Relaxed structures from a DFT study of Mn on In's site at the P core of the Lomer edge dislocation in InP (F-43m)

They can include metastable forms and reference structures, such as a clean host or a free molecule. Learned potentials proposed many of the starting structures, and made any amorphous part.

The defect in the dipole's cell (In279MnP280, net moment 6 μB), relaxed in r2SCAN:
560
Lattice="20.6708 -20.9767 -2.0937 20.6722 20.9767 2.0832 0 0 16.707" pbc="T T T"
In 20.708 -18.76 -0.006
P 22.867 -17.255 -0.006
P 18.733 -17.208 -0.005
In 21.265 -12.771 -0.005
In 25.402 -12.795 -0.006
In 17.21 -12.653 -0.004
In 13.132 -12.457 -0.004
P 23.349 -11.259 -0.005
P 27.555 -11.338 -0.005
P 19.281 -11.202 -0.004
P 11.022 -11.103 -0.004
P 15.232 -11.105 -0.004
In 8.939 -6.939 -0.009
In 13.104 -6.938 -0.01
In 17.191 -6.833 -0.003
In 21.206 -6.739 -0.005
In 25.372 -6.725 -0.004
In 29.627 -6.615 -0.004
In 33.76 -6.615 -0.005
P 11.021 -5.572 -0.03
P 6.938 -5.433 -0.003
P 15.106 -5.433 -0.004
P 19.123 -5.227 -0.004
P 23.238 -5.223 -0.005
P 27.424 -5.171 0
P 35.964 -5.171 -0.002
In 9.655 -1.202 -0.044
In 12.388 -1.2 -0.043
In 1.567 -0.763 -0.002
In 5.721 -0.839 -0.009
In 16.323 -0.84 -0.012
In 20.477 -0.763 -0.006
In 24.689 -0.733 -0.002
In 28.966 -0.676 0.031
In 34.422 -0.676 0.029
In 38.699 -0.733 -0.006
P 31.694 -5.014 0.083
P 9.101 -2.607 2.031
P 12.942 -2.608 2.03
P 20.242 -20.205 2.083
In 23.129 -15.779 2.083
In 19.006 -15.745 2.083
P 25.285 -14.308 2.082
P 21.113 -14.248 2.083
P 17.117 -14.086 2.084
In 19.298 -9.755 2.085
In 23.37 -9.754 2.082
In 27.561 -9.779 2.081
In 31.693 -9.783 2.081
In 11.022 -9.704 2.084
In 15.222 -9.705 2.085
P 8.92 -8.334 2.085
P 13.123 -8.334 2.083
P 17.268 -8.254 2.085
P 25.453 -8.25 2.082
P 21.313 -8.219 2.083
P 29.624 -8.19 2.081
In 11.022 -4.197 2.06
In 7.046 -4.021 2.088
In 14.998 -4.021 2.086
In 18.897 -3.764 2.083
In 23.017 -3.735 2.083
In 27.29 -3.634 2.081
In 36.097 -3.634 2.079
Mn 31.694 -3.478 2.08
P 5.263 -2.268 2.087
P 16.781 -2.268 2.085
P 20.873 -2.217 2.083
P 25.041 -2.206 2.082
P 38.347 -2.206 2.079
P 29.406 -2.148 2.081
P 33.982 -2.147 2.079
In 8.527 2.022 2.074
In 13.518 2.022 2.073
In 4.22 2.192 2.083
In 17.824 2.191 2.079
In 22.008 2.216 2.082
In 26.099 2.247 2.082
In 37.289 2.247 2.078
In 29.919 2.745 2.08
In 33.469 2.745 2.08
P 11.022 3.229 2.081
P 6.475 3.611 2.09
P 15.57 3.611 2.088
P 19.848 3.722 2.084
P 23.982 3.768 2.083
P 27.812 4.065 2.081
P 35.576 4.065 2.08
P 31.694 4.464 2.08
In 8.948 8.028 2.085
In 13.097 8.028 2.084
In 17.313 8.181 2.085
In 21.451 8.205 2.084
In 25.505 8.323 2.082
In 29.584 8.519 2.081
P 11.023 9.62 2.087
P 15.16 9.638 2.087
P 19.367 9.716 2.085
P 23.434 9.774 2.083
P 27.483 9.871 2.082
In 25.525 14.143 2.083
In 21.51 14.237 2.083
In 17.345 14.252 2.087
P 23.592 15.75 2.083
P 19.478 15.753 2.085
P 31.693 -5.014 4.078
In 28.965 -0.677 4.131
In 34.423 -0.676 4.13
In 20.706 -18.761 4.172
P 22.866 -17.255 4.171
P 18.732 -17.209 4.172
In 21.265 -12.772 4.171
In 25.402 -12.796 4.17
In 17.21 -12.654 4.172
In 13.131 -12.458 4.173
P 23.348 -11.26 4.17
P 27.555 -11.338 4.168
P 19.281 -11.203 4.172
P 11.022 -11.102 4.174
P 15.232 -11.106 4.173
In 8.946 -6.937 4.174
In 13.097 -6.937 4.173
In 17.191 -6.834 4.173
In 21.205 -6.74 4.171
In 25.371 -6.725 4.168
In 29.627 -6.614 4.166
In 33.76 -6.614 4.165
P 11.022 -5.554 4.175
P 6.941 -5.435 4.174
P 15.102 -5.434 4.173
P 19.122 -5.226 4.172
P 23.236 -5.223 4.17
P 27.423 -5.17 4.163
P 35.964 -5.171 4.161
In 9.54 -1.367 4.175
In 12.505 -1.368 4.175
In 1.575 -0.764 4.176
In 5.73 -0.835 4.176
In 16.314 -0.835 4.173
In 20.469 -0.764 4.171
In 24.685 -0.734 4.166
In 38.702 -0.733 4.163
P 7.997 0.612 4.175
P 14.048 0.612 4.174
P 3.769 0.749 4.176
P 18.276 0.749 4.172
P 22.474 0.771 4.171
P 26.696 0.83 4.169
P 36.692 0.831 4.166
P 30.576 1.361 4.166
P 32.812 1.361 4.166
In 11.022 4.828 4.174
In 6.662 5.114 4.175
In 15.383 5.114 4.173
In 19.587 5.197 4.172
In 23.71 5.231 4.171
In 27.697 5.498 4.168
In 35.691 5.498 4.167
In 31.694 5.815 4.168
P 8.922 6.457 4.175
P 13.123 6.456 4.174
P 17.43 6.668 4.173
P 21.603 6.729 4.172
P 25.598 6.89 4.17
P 29.589 7.129 4.169
P 33.798 7.129 4.168
In 15.155 11.198 4.173
In 19.346 11.222 4.172
In 23.418 11.221 4.171
In 27.494 11.271 4.171
P 17.263 12.726 4.173
P 25.448 12.722 4.171
P 13.092 12.786 4.174
P 21.403 12.758 4.171
In 19.7 17.241 4.172
In 23.819 17.213 4.171
P 21.844 18.76 4.171
P 29.622 -8.196 6.25
In 27.272 -3.661 6.249
In 36.116 -3.661 6.247
In 31.694 -3.549 6.205
P 29.368 -2.117 6.246
P 34.02 -2.117 6.245
In 29.918 2.745 6.248
In 33.47 2.745 6.248
P 20.23 -20.206 6.259
In 23.126 -15.779 6.259
In 19.004 -15.746 6.26
P 25.284 -14.309 6.256
P 21.111 -14.248 6.259
P 17.117 -14.086 6.261
In 19.298 -9.755 6.26
In 23.369 -9.755 6.258
In 27.556 -9.784 6.256
In 11.022 -9.704 6.263
In 15.222 -9.705 6.261
P 8.92 -8.334 6.264
P 13.123 -8.334 6.264
P 17.268 -8.254 6.26
P 25.452 -8.25 6.256
P 21.313 -8.219 6.26
In 11.022 -4.195 6.288
In 7.044 -4.022 6.261
In 14.999 -4.022 6.26
In 18.899 -3.764 6.26
In 23.018 -3.736 6.257
P 9.1 -2.608 6.318
P 12.944 -2.608 6.319
P 5.261 -2.269 6.263
P 16.782 -2.269 6.261
P 20.875 -2.217 6.26
P 25.045 -2.205 6.257
P 38.342 -2.205 6.253
In 8.527 2.022 6.276
In 13.518 2.022 6.274
In 4.219 2.191 6.269
In 17.825 2.191 6.266
In 22.009 2.215 6.26
In 26.102 2.246 6.255
In 37.286 2.247 6.251
P 11.022 3.229 6.267
P 6.474 3.611 6.26
P 15.57 3.611 6.258
P 19.85 3.721 6.26
P 23.984 3.767 6.259
P 27.812 4.065 6.257
P 35.576 4.066 6.256
P 31.694 4.463 6.255
In 8.948 8.028 6.264
In 13.097 8.027 6.263
In 17.313 8.181 6.26
In 21.451 8.205 6.26
In 25.505 8.322 6.258
In 29.585 8.518 6.257
P 11.023 9.62 6.262
P 15.161 9.638 6.26
P 19.367 9.716 6.26
P 23.435 9.774 6.259
P 27.484 9.87 6.258
In 25.524 14.143 6.258
In 21.511 14.237 6.26
In 17.345 14.252 6.259
P 19.48 15.753 6.259
P 23.593 15.75 6.259
In 20.702 -18.762 8.348
P 22.86 -17.255 8.348
P 18.727 -17.21 8.348
In 21.264 -12.771 8.347
In 25.401 -12.798 8.345
In 17.209 -12.653 8.349
P 23.348 -11.26 8.346
P 27.554 -11.34 8.345
P 19.281 -11.202 8.348
P 15.232 -11.105 8.349
In 17.191 -6.833 8.348
In 21.205 -6.74 8.348
In 25.364 -6.731 8.345
In 29.589 -6.648 8.341
In 33.798 -6.648 8.34
P 19.124 -5.227 8.349
P 23.237 -5.222 8.347
P 27.418 -5.171 8.344
P 35.969 -5.172 8.342
P 31.694 -5.056 8.338
In 24.691 -0.736 8.345
In 28.974 -0.659 8.335
In 34.414 -0.659 8.333
In 38.696 -0.736 8.341
P 18.29 0.743 8.35
P 22.485 0.77 8.348
P 26.703 0.828 8.345
P 36.685 0.829 8.342
P 30.577 1.372 8.344
P 32.811 1.372 8.344
In 15.385 5.11 8.349
In 19.589 5.197 8.349
In 23.711 5.23 8.348
In 27.698 5.498 8.345
In 35.69 5.498 8.343
In 31.694 5.814 8.343
P 17.431 6.667 8.347
P 21.605 6.728 8.348
P 25.599 6.891 8.346
P 29.59 7.129 8.346
P 33.797 7.129 8.345
In 15.16 11.192 8.348
In 19.347 11.221 8.348
In 23.418 11.221 8.347
In 27.494 11.271 8.346
P 17.264 12.726 8.347
P 25.448 12.722 8.346
P 13.094 12.781 8.342
P 21.403 12.758 8.348
In 19.697 17.24 8.346
In 23.817 17.212 8.348
P 21.84 18.76 8.348
In 13.131 -12.458 8.35
P 11.022 -11.103 8.352
In 8.939 -6.939 8.358
In 13.104 -6.939 8.357
P 11.021 -5.572 8.378
P 6.937 -5.434 8.352
P 15.106 -5.433 8.351
In 9.653 -1.202 8.391
In 12.388 -1.199 8.391
In 1.564 -0.763 8.354
In 5.719 -0.84 8.359
In 16.324 -0.84 8.357
In 20.479 -0.763 8.35
P 7.933 0.626 8.355
P 14.111 0.626 8.354
P 3.753 0.743 8.354
In 11.022 4.827 8.36
In 6.66 5.111 8.351
P 8.921 6.455 8.351
P 13.124 6.454 8.351
In 11.023 11.187 8.351
P 20.229 -20.206 10.437
In 23.125 -15.779 10.436
In 19.004 -15.746 10.436
P 25.281 -14.306 10.435
P 21.11 -14.247 10.436
P 17.117 -14.086 10.437
In 19.298 -9.755 10.436
In 23.369 -9.757 10.435
In 27.552 -9.789 10.435
In 11.022 -9.701 10.44
In 15.225 -9.707 10.44
P 8.917 -8.338 10.445
P 13.126 -8.338 10.444
P 17.27 -8.254 10.437
P 25.452 -8.251 10.435
P 21.314 -8.219 10.436
P 29.622 -8.2 10.434
In 11.022 -4.136 10.447
In 7.055 -4.016 10.443
In 14.988 -4.015 10.441
In 18.904 -3.764 10.438
In 23.022 -3.737 10.437
In 27.269 -3.663 10.435
In 36.118 -3.664 10.433
In 31.694 -3.516 10.434
P 9.073 -2.586 10.448
P 12.969 -2.586 10.447
P 5.253 -2.277 10.443
P 16.791 -2.277 10.44
P 20.882 -2.219 10.437
P 25.049 -2.205 10.436
P 38.338 -2.205 10.432
P 29.367 -2.115 10.435
P 34.021 -2.114 10.433
In 8.506 2.023 10.445
In 13.538 2.023 10.444
In 4.211 2.189 10.443
In 17.834 2.189 10.439
In 22.014 2.214 10.437
In 26.106 2.245 10.436
In 37.282 2.245 10.432
In 29.918 2.75 10.434
In 33.469 2.75 10.434
P 11.022 3.218 10.44
P 6.46 3.618 10.441
P 15.584 3.618 10.439
P 19.856 3.722 10.437
P 23.988 3.766 10.436
P 27.812 4.067 10.435
P 35.576 4.068 10.433
P 31.694 4.466 10.434
In 8.945 8.024 10.441
In 13.1 8.024 10.44
In 17.315 8.179 10.436
In 21.452 8.205 10.436
In 25.506 8.323 10.434
In 29.584 8.519 10.435
P 11.022 9.615 10.438
P 15.162 9.636 10.437
P 19.368 9.716 10.436
P 23.435 9.774 10.435
P 27.484 9.871 10.435
In 25.525 14.143 10.434
In 17.353 14.246 10.436
In 21.51 14.237 10.436
P 23.592 15.75 10.436
P 19.479 15.754 10.436
In 20.703 -18.761 12.525
P 22.861 -17.254 12.524
P 18.729 -17.208 12.525
In 21.265 -12.771 12.525
In 25.401 -12.797 12.525
In 17.212 -12.656 12.527
In 13.132 -12.457 12.527
P 23.349 -11.26 12.525
P 27.554 -11.34 12.525
P 19.281 -11.201 12.526
P 11.022 -11.103 12.528
P 15.235 -11.109 12.526
In 8.946 -6.927 12.528
In 13.097 -6.927 12.527
In 17.191 -6.834 12.526
In 21.207 -6.74 12.525
In 25.365 -6.731 12.525
In 29.59 -6.648 12.527
In 33.798 -6.648 12.526
P 11.021 -5.551 12.528
P 6.933 -5.437 12.528
P 15.11 -5.437 12.527
P 19.126 -5.229 12.526
P 23.239 -5.223 12.525
P 27.419 -5.172 12.526
P 35.969 -5.172 12.524
P 31.694 -5.056 12.53
In 9.654 -1.216 12.526
In 12.392 -1.218 12.527
In 1.564 -0.764 12.53
In 5.721 -0.84 12.529
In 16.323 -0.839 12.526
In 20.481 -0.764 12.526
In 24.692 -0.736 12.527
In 28.975 -0.659 12.534
In 34.413 -0.659 12.533
In 38.695 -0.736 12.523
P 7.937 0.621 12.528
P 14.107 0.621 12.527
P 3.753 0.741 12.53
P 18.291 0.741 12.526
P 22.486 0.77 12.525
P 26.704 0.828 12.526
P 36.684 0.829 12.522
P 30.577 1.372 12.524
P 32.811 1.373 12.524
In 11.022 4.82 12.527
In 6.656 5.115 12.528
In 15.389 5.115 12.526
In 19.591 5.198 12.525
In 23.712 5.231 12.524
In 27.698 5.499 12.524
In 35.69 5.499 12.523
In 31.694 5.815 12.524
P 8.921 6.453 12.528
P 13.124 6.452 12.527
P 17.435 6.67 12.526
P 21.606 6.73 12.525
P 25.599 6.891 12.523
P 29.59 7.129 12.523
P 33.797 7.13 12.522
In 11.023 11.179 12.527
In 15.164 11.187 12.526
In 19.347 11.219 12.525
In 23.417 11.221 12.523
In 27.491 11.27 12.525
P 17.264 12.725 12.526
P 25.446 12.722 12.522
P 13.094 12.776 12.527
P 21.401 12.757 12.524
In 19.694 17.239 12.526
In 23.812 17.212 12.526
P 21.833 18.758 12.525
P 20.234 -20.205 14.613
In 23.127 -15.778 14.613
In 19.006 -15.745 14.614
P 25.285 -14.309 14.614
P 21.112 -14.247 14.613
P 17.118 -14.086 14.616
In 19.298 -9.755 14.615
In 23.369 -9.755 14.614
In 27.556 -9.784 14.614
In 11.022 -9.701 14.616
In 15.225 -9.706 14.613
P 8.917 -8.338 14.611
P 13.126 -8.338 14.61
P 17.27 -8.254 14.615
P 25.453 -8.25 14.614
P 21.314 -8.219 14.614
P 29.622 -8.196 14.619
In 11.021 -4.136 14.608
In 7.055 -4.016 14.613
In 14.989 -4.016 14.612
In 18.903 -3.764 14.613
In 23.022 -3.737 14.615
In 27.273 -3.661 14.621
In 36.114 -3.661 14.619
P 9.073 -2.585 14.605
P 12.97 -2.586 14.606
P 5.253 -2.277 14.615
P 16.79 -2.277 14.612
P 20.881 -2.219 14.614
P 25.048 -2.205 14.615
P 38.339 -2.205 14.611
P 29.369 -2.117 14.623
P 34.019 -2.117 14.621
In 8.507 2.023 14.611
In 13.538 2.023 14.61
In 4.212 2.189 14.616
In 17.832 2.189 14.612
In 22.012 2.216 14.613
In 26.103 2.246 14.617
In 37.285 2.247 14.613
In 29.918 2.746 14.62
In 33.47 2.746 14.619
P 11.022 3.218 14.615
P 6.461 3.619 14.616
P 15.583 3.618 14.614
P 19.854 3.722 14.614
P 23.986 3.768 14.613
P 27.812 4.066 14.612
P 35.575 4.066 14.61
P 31.694 4.463 14.612
In 8.946 8.024 14.615
In 13.099 8.024 14.614
In 17.315 8.179 14.616
In 21.451 8.205 14.613
In 25.503 8.321 14.612
In 29.584 8.52 14.612
P 11.023 9.616 14.617
P 15.161 9.637 14.617
P 19.367 9.716 14.615
P 23.434 9.775 14.612
P 27.481 9.867 14.612
In 25.524 14.142 14.612
In 17.352 14.245 14.616
In 21.509 14.236 14.613
P 23.589 15.747 14.613
P 19.477 15.753 14.614
In 31.694 -3.549 14.663
P 7.935 0.626 16.701
P 14.11 0.626 16.7
P 3.756 0.744 16.705
P 18.288 0.744 16.701
P 22.481 0.772 16.702
P 26.699 0.83 16.702
P 36.689 0.831 16.698
P 30.576 1.361 16.701
P 32.812 1.361 16.701
In 11.022 4.827 16.696
In 6.66 5.111 16.706
In 15.384 5.111 16.704
In 19.589 5.198 16.702
In 23.71 5.231 16.702
In 27.697 5.498 16.701
In 35.691 5.498 16.699
In 31.694 5.816 16.7
P 8.921 6.455 16.705
P 13.124 6.455 16.704
P 17.43 6.667 16.705
P 21.604 6.73 16.702
P 25.598 6.891 16.701
P 29.589 7.129 16.7
P 33.798 7.13 16.698
In 11.023 11.186 16.704
In 15.16 11.192 16.706
In 19.346 11.221 16.704
In 23.418 11.222 16.702
In 27.491 11.27 16.698
P 17.263 12.726 16.705
P 25.446 12.722 16.701
P 13.094 12.781 16.712
P 21.402 12.758 16.702
In 19.694 17.24 16.704
In 23.813 17.212 16.7
P 21.835 18.758 16.702
